Computed values

| Compound | Case | Theory | Remark | log10 rate constant (cm3 molecule-1 s-1, 100 °C, high-P limit) | log10 rate constant (cm3 molecule-1 s-1, 200 °C, high-P limit) | log10 rate constant (cm3 molecule-1 s-1, 300 °C, high-P limit) | log10 rate constant (cm3 molecule-1 s-1, 400 °C, high-P limit) |
|---|---|---|---|---|---|---|---|
| gas-phase reaction MoH2Cp2 + C6H5OH → MoH(OC6H5)Cp2 + H2 | second reactant: a molecular model of a phenolic hydroxyl; surface modeled: an oxidised carbon mask, or a resist | transition-state theory with Eckart tunneling on PW6B95-D3(BJ)//ωB97X-D3(BJ) | not checked against measurements | -37.6 | -32.9 | -29.7 | -27.5 |
| the gas-phase oxidative addition NbCp(CO)3 + H2 → NbH2Cp(CO)3 | - | transition-state theory with Eckart tunneling on PBE0-D3(BJ)//ωB97X-D3(BJ) | the same calculation in ωB97M-V missed its lab check on rates; in ωB97M-V at 300 °C it's limited by collisions, so only an upper bound; overstated, as the saddle lies below the reactants; may be far slower at low pressure | -8.8 | -8.8 | -8.7 | -8.7 |